Simulation summary

RuCoGeSi(100) slab (P2₁, no. 4), 4.6 Å slab; r2SCAN; electronic DOS in a window of about ±0.2 eV centered on the Fermi energy 0.402 states/eV per atom; spin polarization near the Fermi level -17.80 %; maximum local spin moment 1.046 Bohr magnetons
InGaNAs (P3m1, no. 156); r2SCAN; electronic DOS in a window of about ±0.2 eV centered on the Fermi energy 0.084 states/eV per atom
rock salt zirconium mononitride (Fm3̄m, no. 225); BLYP; electronic DOS in a window of about ±0.2 eV centered on the Fermi energy 0.339 states/eV per atom; mean Fermi speed 10.03 10⁵ m/s
δ′-NbN (P63/mmc), (10-10) surface, 10.3 Å film; WC; electronic DOS in a window of about ±0.2 eV centered on the Fermi energy 0.510 states/eV per atom
AgInSe₂ (silver indium diselenide) (P3m1, no. 156); PBE+D3(BJ); electronic DOS in a window of about ±0.2 eV centered on the Fermi energy 0.180 states/eV per atom
Ga, (0001) film, about 12 Å thick; r²SCAN+D4; electronic DOS in a window of about ±0.2 eV centered on the Fermi energy 0.440 states/eV per atom
RuCoAl₂(110) slab (P4/mmm, no. 123), 10.3 Å slab; PBEsol; electronic DOS in a window of about ±0.2 eV centered on the Fermi energy 0.799 states/eV per atom
Sr2SnBiP2 (P4mm), (110) surface, 6.3 Å film; r2SCAN (remark: doubtful); electronic DOS in a window of about ±0.2 eV centered on the Fermi energy 0.454 states/eV per atom
PdAu₃ (I4/mmm, no. 139); LDA (VWN); electronic DOS in a window of about ±0.2 eV centered on the Fermi energy 0.327 states/eV per atom; mean Fermi speed 9.163 10⁵ m/s
Ti₂CN(101̄0) slab (P3̄m1, no. 164), 7.8 Å slab; r2SCAN; electronic DOS in a window of about ±0.2 eV centered on the Fermi energy 0.594 states/eV per atom
Li₂BaGa₂(100) slab (I4/mmm, no. 139), 9.9 Å slab; rSCAN; electronic DOS in a window of about ±0.2 eV centered on the Fermi energy 0.406 states/eV per atom
RuIrCo (P3m1), (11-20) surface, 3.9 Å film; LDA (remark: doubtful); electronic DOS in a window of about ±0.2 eV centered on the Fermi energy 1.590 states/eV per atom
TiMo₂RuN₂(100) slab (Imm2, no. 44), 8.3 Å slab; r²SCAN+rVV10; electronic DOS in a window of about ±0.2 eV centered on the Fermi energy 0.528 states/eV per atom
ordered NiSe₀.₅S₀.₅(112̄0) slab (P6̄m2, no. 187), 7.1 Å slab; LDA; electronic DOS in a window of about ±0.2 eV centered on the Fermi energy 1.047 states/eV per atom
FeNiS₄ (P2/m, no. 10); LDA; electronic DOS in a window of about ±0.2 eV centered on the Fermi energy 0.558 states/eV per atom; VRH shear modulus G 85.17 GPa; isotropic Young's modulus in the Voigt–Reuss–Hill (VRH) scheme 216.8 GPa; Hill-averaged Poisson ratio 0.273; aggregate compressional wave velocity VP 7.388 km s⁻¹; speed of sound (shear waves, polycrystal) 4.130 km s⁻¹
oP10-chromium tetraboride(010) slab, 5.4 Å slab; PBEsol; electronic DOS in a window of about ±0.2 eV centered on the Fermi energy 0.341 states/eV per atom
Co₂FeAl(110) slab (P4/mmm, no. 123), 8.1 Å slab; rVV10; electronic DOS in a window of about ±0.2 eV centered on the Fermi energy 0.626 states/eV per atom; spin polarization near the Fermi level -29.28 %; maximum local spin moment 2.809 Bohr magnetons
Fe₃Co₂Ni (P4/mmm, no. 123); PBEsol; electronic DOS in a window of about ±0.2 eV centered on the Fermi energy 1.037 states/eV per atom; spin polarization near the Fermi level -72.64 %; maximum local spin moment 2.728 Bohr magnetons
PtNiSi2 (Pmn21), (100) surface, 7.0 Å film; PBE; electronic DOS in a window of about ±0.2 eV centered on the Fermi energy 0.433 states/eV per atom
Mn₃Ge(111) slab (Pm3̄m, no. 221), 6.2 Å slab; PBEsol; electronic DOS in a window of about ±0.2 eV centered on the Fermi energy 1.431 states/eV per atom; spin polarization near the Fermi level 1.44 %; maximum local spin moment 1.926 Bohr magnetons
WMo₂C₃(112̄0) slab (P6̄m2, no. 187), 8.6 Å slab; PBEsol; electronic DOS in a window of about ±0.2 eV centered on the Fermi energy 0.413 states/eV per atom
K2NiF4-type Ba2RuO4 (I4/mmm), (001) surface, 6.7 Å film; LDA; electronic DOS in a window of about ±0.2 eV centered on the Fermi energy 0.604 states/eV per atom
NiFe (Pmma, no. 51); vdW-DF2; electronic DOS in a window of about ±0.2 eV centered on the Fermi energy 0.849 states/eV per atom; mean Fermi speed 3.150 10⁵ m/s; spin polarization near the Fermi level -65.98 %; maximum local spin moment 2.608 Bohr magnetons [experimental value: Fe0.5Ni0.5 (alloy, Fm-3m): ordered moment = 2.6 μB (for Fe, neutron diffraction and magnetometry)]
RuCuAl₄(112̄0) slab (R3̄m, no. 166), 8.2 Å slab; PBE; electronic DOS in a window of about ±0.2 eV centered on the Fermi energy 0.467 states/eV per atom